Simulation summary

AlCl3 + HCOOH → Al(HCOO)Cl2 + HCl (gas-phase protonolysis)
functional: ωB97M-V//ωB97X-D3(BJ)
remark: this method missed its lab check on activation energies
activation enthalpy ΔH‡ at 298 K for the singlet pathway from isolated reactants: -32.0 kJ/mol

Si-doped GaN (P63mc, 2.78% of Ga sites substituted, 1.2×10²¹ cm⁻³), periodic charge-neutral doping, pristine r2SCAN lattice constants, SOC not included
functional: HSE06 on r2SCAN geometries
remark: not checked against measurements
Fermi energy measured from the bottom of the conduction band for rigid filling of the undoped host bands with as many electrons: 1.329 eV
rigid-band density of states at the Fermi level of the undoped host at the same electron concentration: 2e+21 per eV per cm³

LiSr2Ge3 (space group Pnnm), relaxed using the r2SCAN functional, c the shortest axis and b the longest
functional: r2SCAN + Boltzmann transport with a constant mean free path
remark: this method missed its lab check; so anisotropic that a polycrystal's value can lie far from the mean; numerically unsure, as it hardly conducts in one direction
single-band carrier concentration at 295 K from the absolute value of the mean R_H: 0.390 ×10²² cm⁻³

TiN (space group Fm-3m), isolated 0.64 nm thick (100) slab, slab of 3 atomic layers, ordered O adlayer (5.6 atoms/nm²) on the top surface, 300 K, transport along [001]
functional: r²SCAN
remark: not checked against measurements; partly reconstructed from the ideal cut
width-normalised ballistic conductance for a chemical potential shift of -0.2 eV: 5.27 G₀/nm
width-normalised ballistic conductance for a chemical potential shift of -0.1 eV: 5.72 G₀/nm
width-normalised ballistic conductance for a chemical potential shift of +0.1 eV: 5.87 G₀/nm
width-normalised ballistic conductance for a chemical potential shift of +0.2 eV: 6.05 G₀/nm

one He atom on free-standing monolayer 1H-MoS2 with two S vacancies, one in each face and as close as they can be
functional: HSE06-D3(BJ) on r2SCAN+rVV10 geometries
remark: r2SCAN+rVV10 missed its lab check on the few such cases measured; bonds of the sheet break open; partly strain, at r2SCAN+rVV10's lattice constant
saddle-point energy for passage through the sheet, referenced to the gas phase: 3.96 eV
activation energy for permeation from the physisorbed state: 4.00 eV

HCN(a) → CH(a) + N(a) on the Ir(111) facet
functional: harmonic transition-state theory on RPBE//rev-vdW-DF2
log10 k_fwd (s⁻¹) at 200 °C: 3.8
log10 k_fwd (s⁻¹) at 300 °C: 5.5
log10 k_fwd (s⁻¹) at 400 °C: 6.6
log10 of the site-normalized backward rate constant in s⁻¹ at unit coverages, 300 °C: -1.5
log10 of the reactive sticking probability at 300 °C: -6.0

hexagonal GaN, vacant gallium site, spin-polarized, total moment 1 μB at charge state -2 and 0 μB at charge state -3
functional: DD-r2SCAN
remark: such barriers missed their lab check, and real ones can be far lower
classical activation energy for electron capture at charge -2, from the CC diagram: 0.09 eV
Marcus activation energy for electron capture by the defect in charge state -2: 0.12 eV
E_b (Marcus), hole capture, q = -3: 1.36 eV

amorphous phase of InGaZnO4 (270 K/ps quench), O atom (bonded to 1 In, 1 Ga and 2 Zn; 2.74 Å from the defect) at interstitial H (charge +1; as a hydroxyl; nearest metals In at 2.4 Å, In at 2.6 Å, Zn at 2.8 Å, Zn at 2.8 Å and Ga at 2.8 Å)
functional: LAK on r2SCAN geometries
remark: such values missed their lab check; a learned potential made the glass
¹⁷O C_Q: -2.38 MHz